First-principles data

Task: estimate the HSE06 (relaxed in HSE06) result for the +2 charge state of the peroxide created when holes self-trap in an amorphous InGaZnO$_{4}$ model cooled at 270 K/ps (on atoms within a few Å of an O site at the top of the valence band, originally bonded to Zn at 1.84 Å, Ga at 1.89 Å, Zn at 1.92 Å) (remark: a learned potential made the glass; not checked against measurements, and a related check on crystals missed; one site in one model).
Answer: effective Hubbard correlation energy U of the defect -0.09 eV